First-principles data

Q: What does scalar-relativistic r2SCAN give for a two-atom system of uncharged Cu and Xe in free space (lowest electronic state found, classical scattering, repulsive part of the potential, Xe projectile on a stationary Cu target, lab-frame energy) (remark: not checked against measurements)?
A: The nuclear stopping cross section at 307 eV is 595 eV Å², the nuclear stopping cross section at 920 eV is 1140 eV Å², the nuclear stopping cross section at 3066 eV is 2150 eV Å² and the nuclear stopping cross section at 9198 eV is 3390 eV Å².

Q: What does scalar-relativistic r2SCAN give for a two-atom system of uncharged Y and In in free space (lowest electronic state found, classical scattering, repulsive part of the potential, In projectile on a stationary Y target, lab-frame energy) (remark: not checked against measurements)?
A: The nuclear stopping cross section at 229 eV is 593 eV Å², the nuclear stopping cross section at 687 eV is 1100 eV Å², the nuclear stopping cross section at 2291 eV is 2060 eV Å² and the nuclear stopping cross section at 6874 eV is 3270 eV Å².

Q: What does scalar-relativistic r2SCAN give for an isolated pair of neutral Zn and Y atoms (lowest electronic state found, classical scattering by the repulsive part of the potential, Y striking Zn at rest, by laboratory energy) (remark: not checked against measurements)?
A: The nuclear stopping cross section at 236 eV is 472 eV Å², the nuclear stopping cross section at 708 eV is 864 eV Å², the nuclear stopping cross section at 2360 eV is 1610 eV Å² and the nuclear stopping cross section at 7079 eV is 2560 eV Å².

Task: estimate the scalar-relativistic r2SCAN result for a two-atom system of uncharged P and Ir in free space (lowest electronic state found, classical scattering, repulsive part of the potential, P projectile on a stationary Ir target, lab-frame energy) (remark: not checked against measurements).
Answer: nuclear stopping cross section at 116 eV 108 eV Å², nuclear stopping cross section at 348 eV 208 eV Å², nuclear stopping cross section at 1161 eV 370 eV Å² and nuclear stopping cross section at 3483 eV 567 eV Å²

Q: What does scalar-relativistic r2SCAN give for a two-atom system of uncharged Al and Br in free space (lowest electronic state found, classical scattering, repulsive part of the potential, Br projectile on a stationary Al target, lab-frame energy) (remark: not checked against measurements)?
A: The nuclear stopping cross section at 396 eV is 524 eV Å², the nuclear stopping cross section at 1188 eV is 881 eV Å², the nuclear stopping cross section at 3961 eV is 1460 eV Å² and the nuclear stopping cross section at 11884 eV is 2000 eV Å².

Q: What does scalar-relativistic r2SCAN give for a two-atom system of uncharged Hg and Bi in free space (lowest electronic state found, classical scattering, repulsive part of the potential, Bi projectile on a stationary Hg target, lab-frame energy) (remark: not checked against measurements)?
A: The nuclear stopping cross section at 204 eV is 646 eV Å², the nuclear stopping cross section at 613 eV is 1300 eV Å², the nuclear stopping cross section at 2042 eV is 2570 eV Å² and the nuclear stopping cross section at 6125 eV is 4420 eV Å².

Task: estimate the scalar-relativistic r2SCAN result for a two-atom system of uncharged Be and Cu in free space (lowest electronic state found, classical scattering, repulsive part of the potential, Be projectile on a stationary Cu target, lab-frame energy) (remark: not checked against measurements).
Answer: nuclear stopping cross section at 114 eV 41.9 eV Å², nuclear stopping cross section at 343 eV 68.1 eV Å², nuclear stopping cross section at 1142 eV 95.4 eV Å² and nuclear stopping cross section at 3425 eV 114 eV Å²

Task: estimate the scalar-relativistic r2SCAN result for a two-atom system of uncharged V and Cu in free space (lowest electronic state found, classical scattering, repulsive part of the potential, V projectile on a stationary Cu target, lab-frame energy) (remark: not checked against measurements).
Answer: nuclear stopping cross section at 180 eV 283 eV Å², nuclear stopping cross section at 540 eV 519 eV Å², nuclear stopping cross section at 1802 eV 922 eV Å² and nuclear stopping cross section at 5405 eV 1450 eV Å²

Q: What does scalar-relativistic r2SCAN give for a two-atom system of uncharged Cr and In in free space (lowest electronic state found, classical scattering, repulsive part of the potential, Cr projectile on a stationary In target, lab-frame energy) (remark: not checked against measurements)?
A: The nuclear stopping cross section at 145 eV is 280 eV Å², the nuclear stopping cross section at 436 eV is 502 eV Å², the nuclear stopping cross section at 1453 eV is 886 eV Å² and the nuclear stopping cross section at 4359 eV is 1400 eV Å².

Q: What does scalar-relativistic r2SCAN give for a two-atom system of uncharged Rh and In in free space (lowest electronic state found, classical scattering, repulsive part of the potential, In projectile on a stationary Rh target, lab-frame energy) (remark: not checked against measurements)?
A: The nuclear stopping cross section at 212 eV is 551 eV Å², the nuclear stopping cross section at 635 eV is 1060 eV Å², the nuclear stopping cross section at 2116 eV is 1990 eV Å² and the nuclear stopping cross section at 6347 eV is 3290 eV Å².

Task: estimate the scalar-relativistic r2SCAN result for a two-atom system of uncharged Li and Tl in free space (lowest electronic state found, classical scattering, repulsive part of the potential, Li projectile on a stationary Tl target, lab-frame energy) (remark: not checked against measurements).
Answer: nuclear stopping cross section at 103 eV 15.8 eV Å², nuclear stopping cross section at 310 eV 25.1 eV Å², nuclear stopping cross section at 1034 eV 37.0 eV Å² and nuclear stopping cross section at 3102 eV 46.7 eV Å²

Task: estimate the scalar-relativistic r2SCAN result for a two-atom system of uncharged Br and Kr in free space (lowest electronic state found, classical scattering, repulsive part of the potential, Kr projectile on a stationary Br target, lab-frame energy) (remark: not checked against measurements).
Answer: nuclear stopping cross section at 205 eV 487 eV Å², nuclear stopping cross section at 615 eV 870 eV Å², nuclear stopping cross section at 2049 eV 1510 eV Å² and nuclear stopping cross section at 6146 eV 2380 eV Å²

Q: What does scalar-relativistic r2SCAN give for a two-atom system of uncharged C and La in free space (lowest electronic state found, classical scattering, repulsive part of the potential, La projectile on a stationary C target, lab-frame energy) (remark: not checked against measurements)?
A: The nuclear stopping cross section at 1256 eV is 534 eV Å², the nuclear stopping cross section at 3769 eV is 932 eV Å², the nuclear stopping cross section at 12565 eV is 1470 eV Å² and the nuclear stopping cross section at 37695 eV is 1950 eV Å².

Task: estimate the scalar-relativistic r2SCAN result for a two-atom system of uncharged Ar and Mo in free space (lowest electronic state found, classical scattering, repulsive part of the potential, Ar projectile on a stationary Mo target, lab-frame energy) (remark: not checked against measurements).
Answer: nuclear stopping cross section at 142 eV 241 eV Å², nuclear stopping cross section at 425 eV 433 eV Å², nuclear stopping cross section at 1416 eV 740 eV Å² and nuclear stopping cross section at 4249 eV 1070 eV Å²

Q: What does scalar-relativistic r2SCAN give for a two-atom system of uncharged He and Ga in free space (lowest electronic state found, classical scattering, repulsive part of the potential, He projectile on a stationary Ga target, lab-frame energy) (remark: not checked against measurements)?
A: The nuclear stopping cross section at 106 eV is 14.2 eV Å², the nuclear stopping cross section at 317 eV is 19.8 eV Å², the nuclear stopping cross section at 1057 eV is 25.4 eV Å² and the nuclear stopping cross section at 3172 eV is 27.7 eV Å².

Q: What does scalar-relativistic r2SCAN give for a two-atom system of uncharged Na and Ga in free space (lowest electronic state found, classical scattering, repulsive part of the potential, Ga projectile on a stationary Na target, lab-frame energy) (remark: not checked against measurements)?
A: The nuclear stopping cross section at 403 eV is 423 eV Å², the nuclear stopping cross section at 1210 eV is 755 eV Å², the nuclear stopping cross section at 4033 eV is 1200 eV Å² and the nuclear stopping cross section at 12098 eV is 1640 eV Å².